crystal & case & functional & remark & result \\
\hline
amorphous InGaZnO$_{4}$ generated with a cooling rate of 3 K/ps & Ga atom (bonded to 4 O; 3.95 Å from the defect) at an O vacancy holding two H (charge +2; as one H on metal and a hydroxyl; the missing O was bonded to 2 In and 1 Ga; nearest metals Ga at 1.9 Å, In at 2.0 Å, In at 2.3 Å, Ga at 3.3 Å and Zn at 3.6 Å) & r2SCAN meta-GGA & such values missed their lab check; a learned potential made the glass & ⁷¹Ga quadrupole coupling C_Q (eQV_zz/h) -13.5 MHz; η (EFG) 0.42 \\
amorphous In-Ga-Zn-O (In:Ga:Zn = 3:1:2) & Ga atom (bonded to 4 O at 1.82 to 1.88 Å), defect-free, quenched sample 7 & LAK on r2SCAN geometries & such values missed their lab check; a learned potential made the glass; the sign means little, as η is near 1 & ⁷¹Ga quadrupole coupling C_Q (eQV_zz/h) -12.7 MHz \\
amorphous In-Ga-Zn-O (In:Ga:Zn = 4:2:3) & Ga atom (bonded to 5 O at 1.83 to 2.17 Å), defect-free, quenched sample 2 & LAK on r2SCAN geometries & such values missed their lab check; a learned potential made the glass & ⁷¹Ga quadrupole coupling C_Q (eQV_zz/h) 14.6 MHz \\
amorphous In-Ga-Zn-O (In:Ga:Zn = 3:2:1) & Ga atom (bonded to 5 O; to 6 O without the defect; 2.83 Å from the defect) at interstitial H (charge -1; as H on metal; nearest metals Ga at 1.8 Å, In at 2.0 Å, Zn at 2.4 Å, In at 2.5 Å and Ga at 2.8 Å) & HSE06 on r2SCAN geometries & such values missed their lab check; a learned potential made the glass; usually not the lowest form at this charge; includes a lasting rearrangement of the glass & ⁷¹Ga quadrupole coupling C_Q (eQV_zz/h) 17.8 MHz \\
amorphous In-Ga-Zn-O (In:Ga:Zn = 1:3:2) & Ga atom (bonded to 4 O at 1.85 to 1.87 Å), defect-free, quenched sample 1 & HSE06 on r2SCAN geometries & such values missed their lab check; a learned potential made the glass & ⁷¹Ga quadrupole coupling C_Q (eQV_zz/h) 23.1 MHz \\
amorphous In-Ga-Zn oxide (In:Ga:Zn = 1:3:6) & Ga atom (bonded to 4 O at 1.80 to 1.89 Å) (the lower in coupling of 2 such), defect-free, quenched sample 2 & LAK on r2SCAN geometries & such values missed their lab check; a learned potential made the glass & ⁷¹Ga quadrupole coupling C_Q (eQV_zz/h) -9.8 MHz \\
amorphous indium gallium oxide with an atomic In:Ga ratio of 1:1 & Ga atom (bonded to 4 O at 1.77 to 1.90 Å), defect-free, quenched sample 4 & LAK on r2SCAN geometries & such values missed their lab check; a learned potential made the glass & ⁷¹Ga quadrupole coupling C_Q (eQV_zz/h) -21.8 MHz \\
amorphous In-Ga-Zn-O (In:Ga:Zn = 2:1:1) & Ga atom (bonded to 4 O at 1.83 to 1.87 Å), defect-free, quenched sample 2 & LAK on r2SCAN geometries & such values missed their lab check; a learned potential made the glass & ⁷¹Ga quadrupole coupling C_Q (eQV_zz/h) -11.5 MHz \\